Calculated properties

| compound | space group | case | functional | result | observed |
|---|---|---|---|---|---|
| rutile GeO2 | P42/mnm | +2.4% biaxial strain in the (001) plane, other dimensions held | GW (G₀W₀@PBE) | theoretical band gap E_g 3.01 eV | unstrained GeO2 (rutile, P42/mnm): band gap 4.68 eV |
| ordered Sn0.25Ge0.5Si0.25O2 | Pmmm | [010] axis strained uniaxially by +2% | DFT-PBE | theoretical smallest valence-to-conduction band gap at the same k-point 1.075 eV | - |